Calculated properties

1. Mo(110) surface covered by half a monolayer of oxygen on triply coordinated sites in a (2×1) pattern, reaction Hf(NMe2)4 → C8H23HfN4* + H* (by C-H scission, on the surface's metal atoms; Hf(NMe2)4 = tetrakis(dimethylamido)hafnium), 1.12 nm² cell, gas at 10 Pa: transition-state theory on optB88-vdW//r²SCAN+rVV10 (remark: r2SCAN+rVV10 missed its lab check on sticking probabilities; a lower path may exist; crowded by its periodic images; other bonds change too; with estimated vibrations) log10 of the reverse rate constant in s⁻¹ (250 °C) 8.0, log10 of the reaction probability per collision (250 °C) 0.0